Simulation summary

MACE-MPA-0 (machine-learned potential) predicts that ordered Cd0.4Hg0.6Te0.1S0.3Se0.6 in Pm has a lowest ω_opt(Γ) (< 0 if imaginary) of 16.63 cm⁻¹.
DFT-PBEsol predicts that Au2CdMn in Fm-3m has a lowest ω_opt(Γ) (< 0 if imaginary) of 84.74 cm⁻¹.
PET-OMAD-S (machine-learned potential) gives Rh5Ti2Zn in I4/mmm a lowest ω_opt(Γ) (< 0 if imaginary) of 80.46 cm⁻¹.
DFT (LDA) gives Fe2In3 in P-3m1 a lowest ω_opt(Γ) (< 0 if imaginary) of 89.74 cm⁻¹.